Simulation summary

## wurtzite-phase GaN in which phosphorus occupies 8.33% of the anion positions, no external stress, supercell composition Ga$_{48}$P$_{4}$N$_{44}$, one polar domain
r²SCAN+rVV10 results
clamped-ion term e33^(0): -0.86 C m⁻²
internal-strain term of e33: 1.57 C m⁻²
C33 at fixed internal atomic coordinates: 435 GPa

## diamond cubic Si in Fd-3m, C on Si's site next to interstitial N, net spin 0 μB at charge +1 and 1 μB at charge 0
DD-r²SCAN results
remark: other motions may carry the capture; the carrier changes its orbital on the way; such barriers missed their lab check, and real ones can be far lower
Marcus electron-capture barrier, q = +1: 0.40 eV

## 2H-MoS$_{2}$ in P6$_{3}$/mmc, No. 194, ($\mathrm{Ta_{Mo}}$–$\mathrm{Cl_{S}}$) defect complex, 2H polytype, at the measured lattice, charge 0, atom: Mo with 5 S at 2.39 to 2.41 Å and 1 Cl at 2.47 Å, 2.5 Å from the defect
r2SCAN results
ground-state Bader charge of Mo: 1.21 e
Δq$_{Bader}$(Mo) relative to the pristine bulk: -0.03 e

## amorphous In-Zn oxide (In:Zn = 5:1), O atom (bonded to 3 In and 1 Zn at 2.05 to 2.30 Å), defect-free, quenched sample 7
LAK on r²SCAN geometries results
remark: such values missed their lab check; a learned potential made the glass
C_Q (e²qQ/h) of ¹⁷O: -3.57 MHz

## 2-atom Mg cluster on the Ru(0001) surface, most stable structure located, not reacted with the substrate
PBEsol results
remark: the same calculation in r2SCAN+rVV10 missed its lab check
−E$_{form}$ per atom of the adsorbed cluster, relative to isolated adatoms (positive = stable): -0.06 eV
reaction energy for cluster(N) → cluster(N−1) + isolated adatom, all adsorbed: -0.12 eV
ΔE per atom relative to bulk metal: -0.82 eV
cohesive energy per atom of the adsorbed cluster, including its bonding to the surface, vs. free atoms (positive = bound): 2.54 eV

## OH-functionalized amorphous SiO$_{2}$ at 4.1 OH/nm², etch step (*O)3SiF + CF2(g) → (*O)2SiF-CF2-*O (CF2 inserting into the Si-O back bond), reactive Si starting with F, O, O, O neighbours at 1.58, 1.60, 1.61, 1.63 Å, losing its 1.60 Å bond, 1.45 nm² simulation cell
HSE06-D3(BJ)//r²SCAN+rVV10 results
remark: one patch of a glass that a learned potential made; one site of one small amorphous model; the reference surface relaxed to a lower form; the surface is metastable, as it has a lower form
calculated initial thin-slab band gap including surface states: 7.36 eV
E$_{HOMO}$ − E$_{vac}$ of the slab before reaction: -9.27 eV
lowest unoccupied level of the slab relative to the vacuum level before reaction: -1.91 eV
calculated energy gap E$_{g}$ of the thin slab with its surface states at the transition state: 5.80 eV
calculated gap between the highest occupied and lowest unoccupied levels of the thin slab with adsorbed products, including surface states: 7.33 eV

## gaseous BCl(PH3), name: chloro(phosphine)boron
PBE0-D3(BJ)//ωB97X-D3(BJ) results
remark: not checked against measurements; a ground state's spin is unsure; the neutral has a lower form; this method's vertical and adiabatic electronic energies are in an impossible order, so at least one is poor
AEA (anion rearranges): 3.36 eV

## zinc-blende BN, point defect $\mathrm{N_{B}}$, charge +1, spin 1/2, about C3v symmetry, nucleus: N with 4 B at 1.55 to 1.57 Å, 2.4 Å from the atom with the most spin, mean of 3 alike
HSE06 results
smallest-magnitude principal value of the ¹⁴N hyperfine tensor: 4.73 MHz
¹⁴N principal hyperfine coupling constant (middle by magnitude): 4.76 MHz
A(¹⁴N) principal value (largest in magnitude): 9.02 MHz
core polarisation term of the ¹⁴N isotropic HFCC: -1.13 MHz

## amorphous Ga-Zn oxide (Ga:Zn = 1:5), O atom (bonded to 4 Zn; 2.96 Å from the defect) at an O vacancy holding one H (charge +1; as H on metal; the missing O was bonded to 1 Ga and 2 Zn; nearest metals Zn at 1.7 Å, Zn at 1.9 Å, Ga at 2.4 Å, Zn at 2.8 Å and Zn at 2.8 Å)
HSE06 on r²SCAN geometries results
remark: such values missed their lab check; a learned potential made the glass
C_Q (e²qQ/h) of ¹⁷O: 2.59 MHz

## amorphous Ga-Zn oxide (Ga:Zn = 2:1), Ga atom (with a share of the trapped electrons; neighbours O at 1.89, 1.90 and 1.99 Å; nearest metal Zn at 2.43 Å; 3.12 Å from the defect) at interstitial H (charge -1; as a hydroxyl; nearest metals Ga at 2.4 Å, Zn at 2.7 Å, Ga at 2.8 Å, Ga at 3.0 Å and Ga at 3.0 Å)
r²SCAN ΔSCF results
remark: not checked against measurements; a learned potential made the glass; metals trap two of the electrons; without the cell's charged background, about 0.2 eV higher per unit of positive charge
Ga 2p core-level shift (CLS) from the mean Ga binding energy in the pristine film: -0.69 eV

## ZB GaAs, point defect $\mathrm{Ta_{Ga}}$, charge 0, spin 1, about Td symmetry, nucleus: Ga with 4 As at 2.45 to 2.46 Å, 4.04 Å from the atom with the most spin, mean of 12 alike
r²SCAN on HSE06 geometries results
net spin within the atom's Voronoi cell: 0.023 electrons

## one Sc atom on a free-standing octahedral (1T) PtS$_{2}$ monolayer missing one S atom from its upper face, relaxed adsorption configuration, approached from below
r²SCAN+rVV10 results
electrons lost by Sc according to Bader charge analysis: 1.74 e
Hirshfeld moment on Sc: 0.04 Bohr magnetons
M$_{tot}$: 1 Bohr magnetons
d$_{min}$(Sc–S): 2.34 Å
d$_{min}$(Sc–Pt): 2.64 Å

## hydroxylated hexagonal La$_{2}$O$_{3}$(0001) with a surface OH concentration of 10.0 × 10¹⁴ cm⁻², O atom (bonded to C, and to La of the surface; accepting an H bond from O) of intact adsorbed HCOOH, coverage = 0.83/nm2
PBEsol ΔSCF on r²SCAN+rVV10 geometries results
remark: its lab check passed, but had no case like this; one of several forms of this termination; the surface is metastable, as it has a lower form; the substrate's O line converged slowly; at best metastable, as a reacted form is lower; a bond of the surface opens; a little less sure, as it converged slowly
O 1s BE shift from the substrate signal: 2.20 eV

## amorphous ZrO2 on amorphous Al2O3, O atom (bonded to 3 Zr at 2.06 to 2.15 Å; 2.4 Å from the defect's centre; 1.2 Å into the amorphous ZrO2 from the interface) at an O vacancy (charge 0; 0.9 Å into the amorphous Al2O3 from the interface) in a stack
HSE06 ΔSCF results
remark: atoms' shifts narrowly missed their lab check; one small model of the interface; includes a wider rearrangement of the stack
O 1s binding energy shift relative to the average inside the defect-free amorphous ZrO$_{2}$: -0.01 eV

## β-Si$_{3}$N$_{4}$, point defect $\mathrm{Ge_{Si}}$, best-case growth conditions for incorporation, μ_Ge = 0 eV and μ_Si = -1.6 eV with the elemental standard states as zero
r²SCAN with HSE06 band edges results
remark: an unsure finite-size correction; not checked against measurements
formation energy (charge -3, Fermi level at VBM): 16.88 eV
formation energy (charge -4, Fermi level at VBM): 22.53 eV

## elementary step Mo(NH$_{3}$)P(PF$_{3}$)$_{4}$* → Mo(NH$_{3}$)(PF$_{3}$)$_{4}$* + P* on β-Mo$_{2}$N(001) (Mo/N termination)
r²SCAN+rVV10//rev-vdW-DF2 results
remark: the same calculation in rev-vdW-DF2 missed its lab check
activation barrier relative to the adsorbed reactant: 0.86 eV